Crystal, Space group, Theory, Average volume per atom [Å³ per atom]
Zr3ReAl3Si2, P-62m, GGA-PBEsol, 17.0
CaFeOsP2, I-4m2, MACE-MPA-0 (machine-learned potential), 15.6